Computed values

We ran r2SCAN meta-GGA on the (010) surface of Cu2CdGeSeTe3 in Cm (4.3 Å film) and found that its calculated smallest direct gap is 1.342 eV. We ran sX-LDA on stannous oxide in P2₁2₁2₁, #19 and found that its calculated smallest direct gap is 1.162 eV. As measured, SnO (P4/nmm) has a smallest direct gap of 2.27 eV. When KInSe (potassium indium selenide) in Cmcm, #63 is calculated with r2SCAN meta-GGA, the calculated smallest direct gap is 0.261 eV. We ran HSE12 on the (112̄0) surface plane of AlP₃ (aluminum phosphide) in R3̄m, #166 (t_film = 10.6 Å) and found that its calculated smallest direct gap is 0.777 eV. We ran HSE06 hybrid DFT on the (100) surface plane of LaCoN₃ (lanthanum cobalt nitride) in P1̄, #2 (t_film = 16.2 Å) and found that its calculated smallest direct gap is 1.618 eV. When the (112̄0) surface plane of MgAcReO₆ (magnesium actinium rhenium oxide) in P312, #149 (t_film = 7.9 Å) is calculated with HSEsol, the calculated smallest direct gap is 2.201 eV. When ordered In₀.₄Al₀.₆As in Cm, #8 is calculated with r2SCAN+rVV10, the calculated smallest direct gap is 1.440 eV. When LiCN in Pnma is calculated with HSE06 hybrid DFT, the calculated smallest direct gap is 7.483 eV.